Simulation summary

Crystal & Symmetry & Case & Theory & Remark & Result \\
\hline
hexagonal LuPtAs (lutetium platinum arsenide) & P63/mmc, #194 & after r2SCAN structural relaxation & LAK + Boltzmann transport with a constant mean free path & the same calculation in r2SCAN missed its lab check; so anisotropic that a polycrystal's value can lie far from the mean & apparent carrier density from the size of the mean Hall coefficient at 295 K 1.31 ×10²² cm⁻³; Hall mobility at 295 K per nm of mean free path 1.66 cm²/(V s) \\
gaseous Mo(O)H2 & - & name: dihydridooxomolybdenum & ωB97M-V//ωB97X-D3(BJ) & a ground state's spin is unsure & change in the anion's energy on relaxing from the neutral's geometry -0.04 eV \\